Calculated properties

| crystal | space group | system | method | remark | result |
|---|---|---|---|---|---|
| P diffusion along the coincident-site Cu(111)/TaN(0001) heterointerface (Ta-terminated, WC-type TaN) | - | matched at 4:3 surface cells, rotated by 30°, TaN strained by -0.6% and -0.6% | r2SCAN | this method missed its lab check; an idealized interface | diffusion barrier of the P_CuV_Cu pair along [-101] 0.80 eV; diffusion barrier of the P_CuV_Cu pair along [1-21] 0.80 eV |
| monoclinic HfO2 | No. 14 | Al atom occupying a Hf lattice site neighboring an O-site vacancy, on the O site with 3 Hf neighbours at a mean 2.08 Å, net spin 1 μB at charge +2 and 0 μB at charge +1, in a metastable form at charge +1 | r2SCAN | one charge would lose its carrier to a band; such energies were too low in their lab check | vertical emission energy for radiative electron capture at charge state +2 3.24 eV |
| gaseous MoCl5(NiPr2)⁻ | - | doublet, anion of: pentachloro(diisopropylamido)molybdenum | ωB97X-D3(BJ) | - | max. Hirshfeld spin on any one Cl atom 0.07; stockholder spin population of the NiPr2 ligand -0.19 |
| wurtzite GaN | P63mc | Mn on Ga's site next to interstitial Be, charge +2, spin 2, about Cs symmetry, nucleus: Ga with 4 N at 1.92 to 1.95 Å, 3.24 Å from the atom with the most spin, mean of 2 alike | r2SCAN on HSE06 geometries | the sign means little, as η is near 1 | nuclear quadrupole coupling constant (NQCC) of gallium-69 6.26 MHz |